Simulation summary

compound, symmetry, case, functional, remark, result
MgHgZnSe3, P3m1, "-3% biaxial strain in the (11-20) plane, other dimensions held", Hartree-Fock, -, calculated bandgap 7.17 eV
YCo2P2, I4/mmm, -, HSE06 hybrid DFT, without LO-TO splitting, maximum zone-center phonon frequency (no LO-TO splitting) 402 cm⁻¹